Compound & Space group & Case & Functional & Remark & Result \\
\hline
AuPb & P2_1/m & - & PBEsol & - & average volume per atom 23.5 A^3/atom \\
Ca3Fe2O4Cl2 & I4/mmm & - & PET-OMat-S (machine-learned potential) & - & elastic stiffness coefficient c44 19.90 GPa; Poisson's ratio (Hill) 0.286; longitudinal wave velocity of the polycrystalline aggregate 5.607 km/s; transverse elastic wave velocity in the polycrystal 3.068 km/s; Debye temperature from elastic constants 408.4 K \\
C4H16Cl6N2Pt & Immm & -1.6% uniaxial strain along [100] & r2SCAN+rVV10 & - & average volume per atom 13.0 A^3/atom \\
GdPt3Ge & P4mm & - & HISS & - & lowest ω_opt(Γ) (< 0 if imaginary) 71.88 cm⁻¹ \\
KNaPH & P3m1 & - & HSEsol & - & calculated band gap E_g 1.73 eV \\
CsBe4Bi3 & P4/mmm & - & r2SCAN+D4 & - & density of states N(E) averaged over approximately E_F ± 0.2 eV 0.048 states/eV per atom \\
InAl5Sb6 & Pm & -1% biaxial strain in the (001) plane & LDA & doubtful: the result may have an error that comes from the set-up or the analysis & effective mass of electrons 0.15 m_0 \\
Ga3AlSe3S & P3m1 & +0.75% biaxial strain in the (0001) plane & rev-vdW-DF2 & - & strain energy E_s 0.759 meV/atom; direction-averaged in-plane stress σ_ip (positive for tension) 0.830 GPa \\
BeZrIrAl & P-42m & - & r2SCAN-L & - & reflectance at 589 nm 49.79 %; index of refraction n for 589 nm light 4.160; k at 589 nm 2.553; index of refraction n for 193 nm light 1.595; k at 193 nm 2.574 \\
WSe3O12 & C2 & +2% uniaxial strain along [001] & HSE06 & - & maximum first-shell bond length around oxygen 1.921 Å; mean ε_trans -0.443 % \\
MgLa2ZrO6 & R-3 & +1% biaxial strain in the (0001) plane & PBEsol & - & average volume per atom 13.1 A^3/atom \\
K2TlNbO4 & I-42m & - & MS-PBEl & - & average volume per atom 21.4 A^3/atom \\